Computed values

BHN(CH₃)₂* dissociation into N(CH₃)₂* and BH* on W(110); non-spin-polarized r2SCAN+rVV10//rev-vdW-DF2 (remark: the same calculation in rev-vdW-DF2 missed its lab check; these minima needn't be the lowest); activation barrier of the forward step, referenced to the local minimum just before the saddle point: 1.067 eV; reverse activation barrier from the local minimum immediately after the transition state: 1.027 eV
bond scission in Al(CH₃)ClI* to give AlClI* and CH₃* on the Al₃Sc(111) facet; non-spin-polarized r2SCAN+rVV10//rev-vdW-DF2 in VASP (remark: the same calculation in rev-vdW-DF2 missed its lab check; these minima needn't be the lowest); activation barrier of the forward step, referenced to the local minimum just before the saddle point: 0.708 eV; reverse activation barrier from the local minimum immediately after the transition state: 0.580 eV
elementary step CH₃CH₂CH₃* → CH₃CH₂CH₂* + H* on the NbSi₂(101̄2) surface; non-spin-polarized r2SCAN+rVV10//rev-vdW-DF2 in VASP (remark: the same calculation in rev-vdW-DF2 missed its lab check; these minima needn't be the lowest); activation barrier of the forward step, referenced to the local minimum just before the saddle point: 1.221 eV; reverse activation barrier from the local minimum immediately after the transition state: 1.026 eV
elementary step C₂H₅* → C₂H₄* + H* on the NiSi₂(111) surface; non-spin-polarized r2SCAN+rVV10//rev-vdW-DF2 (remark: the same calculation in rev-vdW-DF2 missed its lab check; these minima needn't be the lowest); activation barrier of the forward step, referenced to the local minimum just before the saddle point: 1.901 eV; reverse activation barrier from the local minimum immediately after the transition state: 0.276 eV
elementary step SiClF* → SiCl* + F* on the Mo₃Si(110) surface; non-spin-polarized r2SCAN+rVV10//rev-vdW-DF2 in VASP (remark: the same calculation in rev-vdW-DF2 missed its lab check; these minima needn't be the lowest); activation barrier of the forward step, referenced to the local minimum just before the saddle point: 0.267 eV; reverse activation barrier from the local minimum immediately after the transition state: 0.474 eV
reaction SiH3I* → SiH3* + I* on CsCl-type RuSi(110); non-spin-polarized r2SCAN+rVV10//rev-vdW-DF2 (remark: the same calculation in rev-vdW-DF2 missed its lab check; these minima needn't be the lowest); activation barrier of the forward step, referenced to the local minimum just before the saddle point: 0.135 eV; reverse activation barrier from the local minimum immediately after the transition state: 0.386 eV
the reaction MoOF2* → MoF2* + O* on Mo(110); non-spin-polarized r2SCAN+rVV10//rev-vdW-DF2 (remark: the same calculation in rev-vdW-DF2 missed its lab check; these minima needn't be the lowest); activation barrier of the forward step, referenced to the local minimum just before the saddle point: 0.238 eV; reverse activation barrier from the local minimum immediately after the transition state: 0.004 eV
the reaction CCHCCHCO* → CHCCHC* + CO* on Ru(0001); non-spin-polarized r2SCAN+rVV10//rev-vdW-DF2 in VASP (remark: the same calculation in rev-vdW-DF2 missed its lab check; these minima needn't be the lowest); activation barrier of the forward step, referenced to the local minimum just before the saddle point: 0.658 eV; reverse activation barrier from the local minimum immediately after the transition state: 1.372 eV
the reaction CH3* → CH2* + H* on CoSi2(110); non-spin-polarized r2SCAN+rVV10//rev-vdW-DF2 (remark: the same calculation in rev-vdW-DF2 missed its lab check; these minima needn't be the lowest); activation barrier of the forward step, referenced to the local minimum just before the saddle point: 0.610 eV; reverse activation barrier from the local minimum immediately after the transition state: 0.329 eV
elementary step SiH₂* → SiH* + H* on the TaSi₂(101̄2) surface; non-spin-polarized r2SCAN+rVV10//rev-vdW-DF2 in VASP (remark: the same calculation in rev-vdW-DF2 missed its lab check; these minima needn't be the lowest); activation barrier of the forward step, referenced to the local minimum just before the saddle point: 0.029 eV; reverse activation barrier from the local minimum immediately after the transition state: 0.136 eV
reaction N(CH3)3* → CH3N(CH2)CH3* + H* on γ-TiAl(110); non-spin-polarized r2SCAN+rVV10//rev-vdW-DF2 (remark: the same calculation in rev-vdW-DF2 missed its lab check; these minima needn't be the lowest); activation barrier of the forward step, referenced to the local minimum just before the saddle point: 1.671 eV; reverse activation barrier from the local minimum immediately after the transition state: 1.774 eV
bond scission in Al(C₂H₅)₂F* to give Al(C₂H₅)F* and C₂H₅* on the IrAl(110) facet; non-spin-polarized r2SCAN+rVV10//rev-vdW-DF2 (remark: the same calculation in rev-vdW-DF2 missed its lab check; these minima needn't be the lowest); activation barrier of the forward step, referenced to the local minimum just before the saddle point: 0.103 eV; reverse activation barrier from the local minimum immediately after the transition state: -0.010 eV
reaction SiHOC(CH3)(CHC(CH3)(O))* → SiOC(CH3)(CHC(CH3)(O))* + H* on MnP-type RhSi(011); non-spin-polarized r2SCAN+rVV10//rev-vdW-DF2 in VASP (remark: the same calculation in rev-vdW-DF2 missed its lab check; these minima needn't be the lowest); activation barrier of the forward step, referenced to the local minimum just before the saddle point: 0.148 eV; reverse activation barrier from the local minimum immediately after the transition state: 0.020 eV
reaction Al(N(CH3)2)2Cl* → Al(N(CH3)2)Cl* + N(CH3)2* on RhAl(110); non-spin-polarized r2SCAN+rVV10//rev-vdW-DF2 (remark: the same calculation in rev-vdW-DF2 missed its lab check; these minima needn't be the lowest); activation barrier of the forward step, referenced to the local minimum just before the saddle point: 0.700 eV; reverse activation barrier from the local minimum immediately after the transition state: 0.582 eV
the reaction CH2NH* → CH2* + NH* on C49-TiSi2(021); non-spin-polarized r2SCAN+rVV10//rev-vdW-DF2 (remark: the same calculation in rev-vdW-DF2 missed its lab check; these minima needn't be the lowest); activation barrier of the forward step, referenced to the local minimum just before the saddle point: 0.265 eV; reverse activation barrier from the local minimum immediately after the transition state: 1.394 eV
reaction N2* → 2 N* on Al3Ti(110); non-spin-polarized r2SCAN+rVV10//rev-vdW-DF2 (remark: the same calculation in rev-vdW-DF2 missed its lab check; these minima needn't be the lowest); activation barrier of the forward step, referenced to the local minimum just before the saddle point: 0.322 eV; reverse activation barrier from the local minimum immediately after the transition state: 2.326 eV
decomposition of surface-bound C₂H₅ to surface-bound C₂H₄ and hydrogen adatom on Ir(211); non-spin-polarized r2SCAN+rVV10//rev-vdW-DF2 (remark: the same calculation in rev-vdW-DF2 missed its lab check; these minima needn't be the lowest); activation barrier of the forward step, referenced to the local minimum just before the saddle point: 0.208 eV; reverse activation barrier from the local minimum immediately after the transition state: 0.963 eV
reaction SiH2F* → SiH2* + F* on tetragonal WSi2(112); non-spin-polarized r2SCAN+rVV10//rev-vdW-DF2 (remark: the same calculation in rev-vdW-DF2 missed its lab check; these minima needn't be the lowest); activation barrier of the forward step, referenced to the local minimum just before the saddle point: 0.046 eV; reverse activation barrier from the local minimum immediately after the transition state: 1.135 eV
reaction MoO(OH)Br2* → MoO2Br2* + H* on β-Mo2N(001); non-spin-polarized r2SCAN+rVV10//rev-vdW-DF2 in VASP (remark: the same calculation in rev-vdW-DF2 missed its lab check; these minima needn't be the lowest); activation barrier of the forward step, referenced to the local minimum just before the saddle point: 0.941 eV; reverse activation barrier from the local minimum immediately after the transition state: 0.729 eV
the reaction CH3CHNCH3* → CH3CNCH3* + H* on RuAl(100); non-spin-polarized r2SCAN+rVV10//rev-vdW-DF2 (remark: the same calculation in rev-vdW-DF2 missed its lab check; these minima needn't be the lowest); activation barrier of the forward step, referenced to the local minimum just before the saddle point: 0.457 eV; reverse activation barrier from the local minimum immediately after the transition state: 0.457 eV
reaction Si2H6* → SiH3SiH2* + H* on δ-Ni2Si(100); non-spin-polarized r2SCAN+rVV10//rev-vdW-DF2 (remark: the same calculation in rev-vdW-DF2 missed its lab check; these minima needn't be the lowest); activation barrier of the forward step, referenced to the local minimum just before the saddle point: 0.011 eV; reverse activation barrier from the local minimum immediately after the transition state: 0.012 eV
the reaction CH2* → CH* + H* on ε-TaN(10-11); non-spin-polarized r2SCAN+rVV10//rev-vdW-DF2 in VASP (remark: the same calculation in rev-vdW-DF2 missed its lab check; these minima needn't be the lowest); activation barrier of the forward step, referenced to the local minimum just before the saddle point: 0.369 eV; reverse activation barrier from the local minimum immediately after the transition state: 0.376 eV
decomposition of surface-bound CH₃C(CH₂)CH₃ to surface-bound CH₃C(CH)CH₃ and hydrogen adatom on Cu(111); non-spin-polarized r2SCAN+rVV10//rev-vdW-DF2 in VASP (remark: the same calculation in rev-vdW-DF2 missed its lab check; these minima needn't be the lowest); activation barrier of the forward step, referenced to the local minimum just before the saddle point: 1.385 eV; reverse activation barrier from the local minimum immediately after the transition state: 0.809 eV
elementary step SiBr₂* → SiBr* + Br* on the TiSi(210) surface; non-spin-polarized r2SCAN+rVV10//rev-vdW-DF2 (remark: the same calculation in rev-vdW-DF2 missed its lab check; these minima needn't be the lowest); activation barrier of the forward step, referenced to the local minimum just before the saddle point: 0.184 eV; reverse activation barrier from the local minimum immediately after the transition state: 0.188 eV